Simulation summary

compound & symmetry & system & functional & remark & result \\
\hline
V4I3Br5 & Cm & - & LDA & not the ground state & magnetic moment 1.00 μB per atom \\
AgZn$_{2}$InO$_{4}$ & I$\bar{4}$2m, tetragonal & -3% uniaxial strain along [110] & r2SCANh & - & theoretical smallest direct gap 0.861 eV; energy relative to the unstrained cell 3.147 meV/atom; uniaxial stress, positive in tension -2.470 GPa \\
Fe$_{3}$Cu & P6$_{3}$/mmc, hexagonal & - & HSE06 & - & theoretical band gap 0.00 eV \\
BaZrWO$_{6}$ & P312, trigonal & - & r2SCAN & - & lowest optical phonon at the zone centre (negative if imaginary) 41.11 cm⁻¹; mean electronic relative permittivity 3.821; long-wavelength refractive index (mean over directions) 1.955; birefringence (extraordinary less ordinary index) -0.251 \\
Tl$_{2}$SnZn$_{2}$Te$_{4}$ & C2/m, monoclinic & on the lattice of Cs2SnZn2Te4 & HISS & - & theoretical smallest direct gap 1.509 eV \\
Li$_{2}$Zn$_{3}$ & P$\bar{3}$m1, trigonal & - & PBEsol & without LO-TO splitting & highest zone-center phonon 426 cm⁻¹ \\
YCo$_{2}$Si$_{2}$ & I4/mmm, tetragonal & - & r2SCAN & - & density of states within about 0.2 eV of the Fermi level 0.456 states/eV per atom; Drude plasma energy (mean over directions) 4.072 eV; Drude plasma energy (in the basal plane) 3.432 eV; Drude plasma energy (along c) 5.117 eV; resistivity times mean free path, ρλ (mean over directions) 14.97 10⁻¹⁶ Ω m²; resistivity times mean free path, ρλ (in the basal plane) 18.38 10⁻¹⁶ Ω m² \\
CoBiS & Pmn2$_{1}$, orthorhombic & - & HSEsol & - & shear modulus (Hill average) 81.54 GPa; Young's modulus (Hill average) 198.9 GPa; Poisson's ratio (Hill average) 0.219; longitudinal speed of sound in a polycrystal 4.884 km/s; transverse speed of sound in a polycrystal 2.928 km/s; elastic Debye temperature 371.8 K \\
Cs2NaIrCl6 & P-3m1 & - & PET-OMAD-S (machine-learned potential) & - & lowest optical phonon at the zone centre (negative if imaginary) 45.85 cm⁻¹ \\
Ba$_{2}$ZnH$_{6}$ & P$\bar{3}$m1, trigonal & +2.4% biaxial strain in the (0001) plane, other dimensions held & DSH & - & theoretical band gap 3.16 eV \\
inverse perovskite Rb$_{3}$AuO & - & - & r2SCAN & - & theoretical band gap 0.29 eV \\
Y2C electride & R-3m & +1.6% biaxial strain in the (0001) plane, other dimensions held & LDA & - & lowest optical phonon at the zone centre (negative if imaginary) 133.2 cm⁻¹ \\